Simulation summary

gas-phase abstraction Ir(MeCp)(chd) + H → Ir(cyclo[C(CH2)CHCHCHCH])(chd) + H2, chd: 1,3-cyclohexadiene | PW6B95-D3(BJ)//ωB97X-D3(BJ) (remark: the same calculation in ωB97M-V missed its lab check on transition metals' reaction enthalpies) | reaction enthalpy at 298 K -52.7 kJ/mol
gas-phase reaction Ti(CH3)2Cp2 → TiCp2 + C2H6 | r2SCAN-D4//PBE0-D3(BJ) (remark: not checked against measurements) | reaction enthalpy at 298 K 33.5 kJ/mol
the gas-phase ligand exchange Ir(acac)(CO)2 + SiCl4 → IrCl(CO)2 + SiCl3OC(CH3)(CHC(CH3)(O)), acac: acetylacetonate | r2SCAN-D4//ωB97X-D3(BJ) (remark: not checked against measurements) | reaction enthalpy at 298 K 105.7 kJ/mol
gas-phase conversion of NbCl₅ to Nb(OOH)Cl₄ via protonolysis by H₂O₂ with release of HCl | PBE0-D3(BJ)//ωB97X-D3(BJ) (remark: the same calculation in ωB97M-V missed its lab check on transition metals' reaction enthalpies) | reaction enthalpy at 298 K -19.2 kJ/mol
gas-phase reaction Rh(allyl)(cod) + NH3 → Rh(NH2)(cod) + propene, cod: 1,5-cyclooctadiene | ωB97M-V//PBE0-D3(BJ) (remark: not checked against measurements) | reaction enthalpy at 298 K 109.7 kJ/mol | Gibbs energy of reaction at 298 K and 1 bar 97 kJ/mol | Gibbs energy of reaction at 500 K and 1 bar 89 kJ/mol | Gibbs energy of reaction at 700 K and 1 bar 80 kJ/mol
gas-phase reaction Ru(C2H5)Cp(CO)2 + Si(NH2)4 → Ru(NHSi(NH2)3)(C2H5)(CO)2 + CpH, second reactant: a molecular model of an amino group; surface modeled: silicon nitride | PW6B95-D3(BJ)//ωB97X-D3(BJ) (ωB97X-V for some structures) (remark: not checked against measurements; the new group bends back onto the metal, which a surface may not allow) | reaction enthalpy at 298 K 112.8 kJ/mol
gas-phase reaction Ta((CH3)3CN)(N(CH3)2)3 → Ta((CH3)3CN)(N(CH3)2)2 + N(CH3)2 | optB88-vdW//PBE0-D3(BJ) (remark: not checked against measurements) | reaction enthalpy at 298 K 372.2 kJ/mol
gas-phase reaction OCHCHCO → OCCHCO + H | CCSD(T)//PBE0-D3(BJ) (remark: not checked against measurements) | reaction enthalpy at 298 K 375.6 kJ/mol
gas-phase reaction IrCp(CO)2 + H2 → IrH(CO)2 + CpH | PBE0-D3(BJ) (remark: not checked against measurements) | reaction enthalpy at 298 K 204.2 kJ/mol | reaction entropy at 298 K and 1 bar 67 J/(mol K)
gas-phase reaction CH3C(CH3)2CH3 → CH3C(CH2)(CH3)CH3 + H | RPBE//PBE0-D3(BJ) (remark: not checked against measurements) | reaction enthalpy at 298 K 400.1 kJ/mol
bimolecular gas-phase exchange WOCl₄ + AlH(CH₃)₂ → WH(O)Cl₃ + Al(CH₃)₂Cl | ωB97M-V//ωB97X-D3(BJ) (remark: not checked against measurements) | reaction enthalpy at 298 K -102.0 kJ/mol | Gibbs energy of reaction at 100 °C and 1 bar -108.9 kJ/mol | Gibbs energy of reaction at 200 °C and 1 bar -110.8 kJ/mol | Gibbs energy of reaction at 300 °C and 1 bar -112.6 kJ/mol | Gibbs energy of reaction at 400 °C and 1 bar -114.3 kJ/mol
the gas-phase reaction Al(C2H5)2Br → AlH(C2H5)Br + C2H4 | PBE0-D3(BJ) (remark: the same calculation in ωB97M-V missed its lab check) | reaction enthalpy at 298 K 139.4 kJ/mol | reaction entropy at 298 K and 1 bar 152 J/(mol K)
gas-phase abstraction Al(CH3CH(CH3)O)(CH3)2 + CH3 → Al(CH3CH(CH2)O)(CH3)2 + CH4 | ωB97M-V//ωB97X-D3(BJ) | reaction enthalpy at 298 K -10.0 kJ/mol | Gibbs energy of reaction at 100 °C and 1 bar -6.8 kJ/mol | Gibbs energy of reaction at 200 °C and 1 bar -6.0 kJ/mol | Gibbs energy of reaction at 300 °C and 1 bar -5.3 kJ/mol | Gibbs energy of reaction at 400 °C and 1 bar -4.6 kJ/mol
gas-phase reaction TeH(OMe) → Te + MeOH | ωB97M-V//PBE0-D3(BJ) (remark: not checked against measurements; spin-orbit coupling is treated only roughly) | reaction enthalpy at 298 K 37.0 kJ/mol | Gibbs energy of reaction at 298 K and 1 bar 4 kJ/mol | Gibbs energy of reaction at 500 K and 1 bar -18 kJ/mol | Gibbs energy of reaction at 700 K and 1 bar -40 kJ/mol
gas-phase reaction Cu(iPr-amd) → Cu(CH3) + CH3CH(CH3)NC(CH3)NCHCH3, iPr-amd: N,N'-diisopropylacetamidinate | ωB97M(2)//PBE0-D3(BJ) (remark: not checked against measurements) | reaction enthalpy at 298 K 143.2 kJ/mol
gas-phase abstraction Si(CH3)3(N(CH3)2) + CH3 → Si(CH3)3(N(CH2)(CH3)) + CH4 | r2SCAN-D4//ωB97X-D3(BJ) | reaction enthalpy at 298 K -59.3 kJ/mol
gas-phase reaction Sc(N(CH3)2)3 → Sc(CH3NCH2)(N(CH3)2) + HN(CH3)2 | rev-vdW-DF2//PBE0-D3(BJ) (remark: not checked against measurements) | reaction enthalpy at 298 K 233.6 kJ/mol
gas-phase reaction SiH2(NHtBu)2 + NH3 → SiH(NH2)(NHtBu)2 + H2 | PBE0-D3(BJ) | reaction enthalpy at 298 K -51.2 kJ/mol | reaction entropy at 298 K and 1 bar -37 J/(mol K)
the gas-phase reaction Ni(dmap)2 + H2O → Ni(OH)(dmap) + Hdmap, dmap: 1-dimethylamino-2-propoxo | r2SCAN-D4//PBE0-D3(BJ) (remark: not checked against measurements; a ground state's spin is unsure) | reaction enthalpy at 298 K 94.5 kJ/mol
gas-phase oxygen transfer Ir(acac) + N2O → IrO(acac) + N2, acac: acetylacetonate | ωB97M-V//ωB97X-D3(BJ) (remark: this method missed its lab check on transition metals' reaction enthalpies; strong spin-orbit coupling is left out) | reaction enthalpy at 298 K -336.9 kJ/mol | Gibbs energy of reaction at 100 °C and 1 bar -341.3 kJ/mol | Gibbs energy of reaction at 200 °C and 1 bar -342.3 kJ/mol | Gibbs energy of reaction at 300 °C and 1 bar -343.3 kJ/mol | Gibbs energy of reaction at 400 °C and 1 bar -344.4 kJ/mol
the gas-phase reaction CoCl2(tmeda) + SiH4 → CoHCl(tmeda) + SiH3Cl, tmeda: tetramethylethylenediamine | ωB97M-V//PBE0-D3(BJ) (remark: not checked against measurements) | reaction enthalpy at 298 K 93.0 kJ/mol | Gibbs energy of reaction at 298 K and 1 bar 85 kJ/mol | Gibbs energy of reaction at 500 K and 1 bar 79 kJ/mol | Gibbs energy of reaction at 700 K and 1 bar 73 kJ/mol
gas-phase reaction W(NtBu)2(OiPr)2 → W(NtBu)2(OH)(OiPr) + propene | r2SCAN-D4//PBE0-D3(BJ) (remark: not checked against measurements) | reaction enthalpy at 298 K 76.6 kJ/mol
gas-phase reaction CH3N(CH3)CHCH2 → CH3NCHCH2 + CH3 | r2SCAN-D4//PBE0-D3(BJ) | reaction enthalpy at 298 K 251.5 kJ/mol
gas-phase reaction cyclo[C(C(CH2)(CH3))CHCHC(CH3)CHCH] → cyclo[C(C(CH2)2)CHCHC(CH3)CHCH] + H | optB88-vdW//PBE0-D3(BJ) | reaction enthalpy at 298 K 357.9 kJ/mol